{"formula": "K3V5O14", "sg": "P31m", "xc": "DFT-r2SCAN", "ε_elec from r2SCAN": 4.10}
{"formula": "InSn4Sb7", "sg": "P3m1", "xc": "r2SCAN+rVV10", "volume [Å³/atom]": 29.2}